{"formula": "clean tungsten (110) surface", "case": "reaction HfCl4 → HfCl3* + Cl* at a full inhibitor layer of 1-octanethiol (bound by OctSH → C8H17S* + ½ H2; 6.1 per nm²), surface cell area 1.48 nm², p = 10 Pa", "xc": "transition-state theory on r2SCAN+rVV10", "remark": "not checked against measurements; a higher saddle may lie on the way; an unconfirmed saddle; with estimated vibrations", "Arrhenius parameter E_a for the rate constant from the adsorbed state at 250 °C [eV]": 2.90, "log10 of the attempt frequency for reaction from the adsorbed state in s⁻¹ at 250 °C": 11.3, "base-10 logarithm of the unimolecular rate constant from the adsorbed state in s⁻¹ at 250 °C": -16.6, "log10(k_−1/s⁻¹) for the reverse step at 250 °C": 10.3, "base-10 logarithm of the per-site forward rate in s⁻¹ at 250 °C, assuming no reverse reaction": -27.3}